Calculations on trigonal MnPt3Ga2 (P-3m1) with WC (remark: not the ground state) yield an average DOS within approximately ±0.2 eV of the Fermi level of 0.432 states/eV per atom, a spin polarization near the Fermi level of -7.13 % and a largest single-site spin moment (m_max) of 3.810 μB.
With vdW-DF-C09, we obtain for tetragonal MnFe2Pd3 (P4/mmm) (at the lattice parameters of MnFe2Co3) an average DOS within approximately ±0.2 eV of the Fermi level of 1.242 states/eV per atom, a spin polarization near the Fermi level of -64.59 % and a largest single-site spin moment (m_max) of 3.334 μB.